| formula | case | theory | density [g/cm³] | lattice constant along the unique axis [Å] |
|---|---|---|---|---|
| solid Al(C11H20N2)(Me)3 (C11H20N2 has SMILES CC(C)(C)n1[c-][n+](C(C)(C)C)cc1) | molecular solid, P21/c, 4 f.u. per primitive cell | rev-vdW-DF2 | 1.086 | 14.720 |